a-SiO2 surface, OH coverage 4.1 nm⁻², etch step (*O)3Si(OH) + HF(g) → (*O)2SiF(OH) + *OH (HF breaking the Si-O back bond), initial first coordination shell of one Si: four O neighbors at 1.60, 1.63, 1.64, 1.64 Å, in-plane cell area 1.45 nm² by r2SCAN+rVV10 (remark: one patch of a glass that a learned potential made; one site of one small amorphous model; the surface is metastable, as it has a lower form) -> Bader charge of the reacting O atom in the activated complex -1.58 e, Bader charge of the reacting Si atom in the activated complex 3.33 e, Bader charge of the reacting F atom in the activated complex -0.82 e, Bader charge of the reacting H atom in the activated complex 0.68 e